GaPd₅As (P4/mmm), relaxed using the r2SCAN functional by LAK + Boltzmann transport with a constant mean free path (remark: the same calculation in r2SCAN missed its lab check) -> apparent carrier concentration from the magnitude of the mean Hall coefficient at 295 K 2.02 ×10²² cm⁻³, μH/λ at 295 K (mean free path λ in nm) 0.900 cm² V⁻¹ s⁻¹
gaseous TiCl(NH3), name: amminechlorotitanium by ωB97M-V//ωB97X-D3(BJ) (remark: a ground state's spin is unsure; spin-contaminated) -> E(anion, optimized) − E(anion, neutral geometry) -0.03 eV
gaseous Re(NH2)⁻, sextet, anion of: amidorhenium by ωB97X-D3(BJ) (remark: a structure keeps a stray imaginary mode) -> internuclear separation R(Re–N) 2.058 Å
CoAl (Pm-3m), S migration by the interstitial mechanism by r2SCAN + harmonic transition-state theory (remark: not checked against measurements; run without spin, though r2SCAN would give the crystal moments; the small cell strains the interstitial, raising its energy; the small cell strains the saddle, raising its energy; most of the impurity would be trapped at vacancies, so a measured diffusivity would be lower) -> log₁₀[D(100 °C)/(m² s⁻¹)] -14.7, log₁₀[D(400 °C)/(m² s⁻¹)] -11.2, log₁₀[D(800 °C)/(m² s⁻¹)] -9.6, apparent activation energy of the diffusion coefficient at 400 °C 0.58 eV, common logarithm of the diffusion frequency factor D₀ in m²/s at 400 °C -6.9
a-InGaZnO (In:Ga:Zn = 1:4:1), O atom (bonded to 2 In and 2 Ga; 3.11 Å from the defect) at an O vacancy (charge +2; the missing O was bonded to 2 In and 1 Ga; nearest metals Ga at 2.2 Å, In at 2.5 Å, In at 2.6 Å, Ga at 3.1 Å and In at 3.4 Å) by r²SCAN (remark: not checked against measurements; a learned potential made the glass; without the cell's charged background, about 0.2 eV higher per unit of positive charge; with the core hole its sign may differ) -> O 1s binding energy shift in the initial-state approximation, relative to the O mean in the pristine film 0.80 eV, O 1s BE shift (initial state only, same atom, defective minus pristine) 0.23 eV
molybdenite (MoS₂) (P6₃/mmc), Mn(Mo) by HSE06 (remark: this method missed its lab check on levels) -> PL FWHM (300 K, electron capture, initial charge 0) 0.16 eV
V_Si on the Hf/Si-terminated (110) surface of FeB-type HfSi, unreconstructed by PBEsol (remark: not checked against measurements; another, rearranged cut of this plane is lower; this ideal face wouldn't be stable in equilibrium) -> effective formation energy, measured from the perfectly stoichiometric bulk crystal at 300 °C 2.18 eV
InGaZnO₄ with an amorphous structure, O atom (neighbours In at 2.09 Å (which has 5 O), In at 2.10 Å (5 O), In at 2.14 Å (5 O); 2.63 Å from the defect) at an O vacancy (charge +2; the missing O was bonded to 2 In and 2 Zn; nearest metals Zn at 2.2 Å, In at 2.4 Å, In at 2.4 Å, Ga at 3.0 Å and Zn at 3.5 Å) by LAK on r2SCAN geometries (remark: such values missed their lab check; a learned potential made the glass; includes a lasting rearrangement of the glass) -> ¹⁷O QCC (C_Q) 3.80 MHz, quadrupolar asymmetry parameter ηQ 0.28
elementary step MoI* + H* → Mo* + HI* on Mo₃Si(110) with Si termination by r2SCAN+rVV10//rev-vdW-DF2 (remark: the same calculation in rev-vdW-DF2 missed its lab check; probably too high; no saddle, and the path may rise further) -> activation energy along the proposed path, from separately adsorbed reactants 2.03 eV
amorphous SiO₂ with 4.1×10¹⁴ OH/cm², reaction O-[C3H9Si]* + MoCp2H2 → O-MoH(C5H5)2* + [C3H9Si]H (MoCp2H2 = bis(cyclopentadienyl)dihydridomolybdenum) at a full inhibitor layer of (dimethylamino)trimethylsilane (bound by SiMe3(NMe2) + H* → SiC3H9* + C2H7N; 2.8 per nm²), less one molecule per cell,, surface cell area 1.45 nm² by r2SCAN+rVV10 (remark: not checked against measurements; one patch of a glass that a learned potential made; the slab has a lower form) -> reaction energy to the adsorbed products, relative to the separated reactants 0.81 eV, E(separated products) − E(separated reactants) 1.43 eV
gas-phase oxidative addition of SiH₄ to Ni(CO)₃ to form NiH(SiH₃)(CO)₃ by CCSD(T)//ωB97X-D3(BJ) (remark: the same calculation in ωB97M-V missed its lab check on transition metals' reaction enthalpies; a large T1 diagnostic; a species has a lower, rearranged form) -> ΔH_rxn at 298 K 14.0 kJ mol⁻¹
cyclo[C(CHCH₃)CHCHCHCH]* + O* → cyclo[C(CHCH₂)CHCHCHCH]* + OH* on Mo(110) by harmonic transition-state theory on RPBE//rev-vdW-DF2 -> log10 of the forward reaction rate per site in s⁻¹ at unit coverages and 200 °C 1.4, log10 of the forward reaction rate per site in s⁻¹ at unit coverages and 300 °C 3.4, log10 of the forward reaction rate per site in s⁻¹ at unit coverages and 400 °C 4.8, log10 of the reverse reaction rate per site in s⁻¹ at unit coverages and 300 °C 7.6
Si0.5Ge0.5(100)-(2×1), with one H on each dimer atom, etch step (*GeH)(*Si)2SiF + HF(g) + H2O(g) → (*GeH)(*Si)SiF2 + *SiH + H2O(g) (HF breaking the Si-Si back bond, with H2O as the proton's relay), at the Si that starts bonded to F at 1.62, Si at 2.35, Si at 2.36 and Ge at 2.46 Å, whose 2.36 Å bond breaks, 1.22 nm² cell by r2SCAN+rVV10 (remark: one random arrangement of the alloy; so low a frequency is only rough) -> lower bound on the imaginary frequency of the transition state 112 cm-1
amorphous In-Ga-Zn oxide (In:Ga:Zn = 4:2:3), O atom (bonded to 2 In and 2 Zn; 2.87 Å from the defect) at an O vacancy holding one H (charge -1; as H on metal; the missing O was bonded to 3 In and 1 Zn; nearest metals In at 1.9 Å, In at 2.2 Å, In at 2.2 Å, In at 2.4 Å and Zn at 2.9 Å) by HSE06 on r2SCAN geometries (remark: such values missed their lab check; a learned potential made the glass; it may ionize in a larger cell; metals trap two of the electrons, and in HSE06 such forms are almost never as stable as charge +1; the sign means little, as η is near 1) -> ¹⁷O QCC (C_Q) -2.51 MHz
gas-phase dissociative ionization e⁻ + Nb(NtBu)(OH) → Nb(NtBu)⁺ + OH + 2 e⁻ by B2GP-PLYP-D3(BJ)//ωB97X-D3(BJ) (remark: not checked against measurements; a ground state's spin is unsure) -> 0 K thermochemical threshold energy 11.28 eV
3C-SiC, Fe(C), uncharged defect, iron relaxed away from the ideal site, effectively an interstitial with an adjacent vacancy by PBEsol (partly with r2SCAN force constants) + T-matrix and Boltzmann transport (remark: the same calculation in r2SCAN missed its lab check; may not be converged in the phonon mesh; rough, as it's largely extrapolated to long waves; from a small supercell, whose images affect the defect strongly; rough, as a distortion around the defect is nearly unstable) -> phononic thermal conductivity at room temperature with 1 × 10²¹ defects per cubic centimetre 43.0 W/m-K
Cu₂O(100) with 5.6 bridging OH per 100 Å² (model for the native oxide on copper), MoCl5 adsorbed on a full inhibitor layer of butylphosphonic acid (bound by BuPO3H2 + OH* → PC4H10O3* + H2O; 5.6 per nm²), surface cell area 1.43 nm² by HSE06-D3(BJ)//r2SCAN+rVV10 (remark: not checked against measurements; its electronic state is in doubt; the adsorbed precursor is ionized, so this holds only at about one per cell) -> adsorption energy for molecular (undissociated) adsorption, negative if favorable -0.57 eV
HCl-modified H:Si(100)-(2×1) (0.8 added HCl/nm², originally one H per dimer atom), recoil ejection of H from the surface, T = 0 K, cell area A = 1.18 nm², outward recoil ⊥ surface, H bound to 1 surface Si, height −0.49 Å relative to the topmost atom by r2SCAN molecular dynamics (remark: this method missed its lab check on differences between elements' cohesive energies) -> Eth for recoil ejection 3.60 eV, ratio of the recoil energy threshold to the removal energy with atoms held fixed 1.03
bare ruthenium(0001), reaction MoO2Cl2 → MoOCl2* + O* at a full inhibitor layer of pyridine (bound by pyridine → pyridine*; 2.5 per nm²), surface cell area 1.57 nm² by r2SCAN+rVV10 (remark: not checked against measurements) -> transition-state energy referenced to the reactants at infinite separation -0.43 eV, activation barrier from the adsorbed state 2.02 eV, TS energy on the inhibited surface relative to that on the uninhibited surface, each at its best site 2.63 eV, reaction energy to the adsorbed products, relative to the separated reactants -1.44 eV
Zr(NEtMe)4 adsorbed on bare β-Ga2O3(010), molecularly adsorbed at 0.49 per nm² by ωB97M-V//r2SCAN+rVV10 (remark: not checked against measurements; partly dissociated, with a bond stretched by over 18%; the surface is metastable, as it has a lower form; a bond of the surface opens) -> Ead (negative values indicate attraction to the surface) -6.12 eV
H-terminated Ge(110) (apart from the reaction site), band of the bend of H bonded to Ge and Si (the lower in wavenumber of 2 such; one mode per cell) at the reacting site after the step SiH3* → SiH* + H2(g) (at two bonded surface atoms (Ge-SiH3 and Ge-H)), 1.4 nm² surface cell by rev-vdW-DF2 (remark: not checked against measurements; the product may have lower forms) -> surface-normal component of the infrared intensity per cell 0.1 km/mol
interstitial H2O (molecular or as 2 OH) in a-In-Ga-Zn-O with In:Ga:Zn = 2:3:1, at a site beside a void where it rests at charge 0 as two hydroxyls, with O bonded to Ga at 2.03 Å, In at 2.29 Å, In at 2.57 Å, and O bonded to Zn at 2.08 Å, In at 2.16 Å, Ga at 2.28 Å, Fermi level at the conduction band minimum, against water vapour by HISS (remark: a learned potential made the glass; not checked against measurements, and a related check on crystals missed; without dispersion; one site in one model) -> E_f (q = 0) -0.77 eV
hydroxylated monoclinic ZrO₂ (-111) surface with a bridging OH density of 4.5 nm⁻², reaction [C2H5O]* + Ru(EtCp)2 → EtCp* + [C2H5O]Ru(EtCp) (Ru(EtCp)2 = bis(ethylcyclopentadienyl)ruthenium) at a full inhibitor layer of ethanol (bound by EtOH + OH* → C2H5O* + H2O; 4.5 per nm²), less one molecule per cell,, surface cell area 1.33 nm² by HSE06-D3(BJ)//r2SCAN+rVV10 (remark: not checked against measurements; the separated products may be too high) -> E(separated products) − E(separated reactants) 3.00 eV
single Rh adatom at a B-type step on Rh(111) with Ge in every other edge site by transition-state theory on PBEsol (remark: the same calculation in r2SCAN+rVV10 missed its lab check on barriers; the adatom is metastable, as it's lower once it enters or rearranges the surface; the added element's arrangement is assumed; the prefactor is assumed, and may be tenfold off; only a scale, as the barrier is under 3 kT) -> rate constant k(25 °C) per path for descent of the step by the exchange mechanism 4e+11 s⁻¹, rate constant k(100 °C) per path for descent of the step by the exchange mechanism 5.5e+11 s⁻¹, rate constant k(250 °C) per path for descent of the step by the exchange mechanism 8.1e+11 s⁻¹, rate constant k(400 °C) per path for descent of the step by the exchange mechanism 1e+12 s⁻¹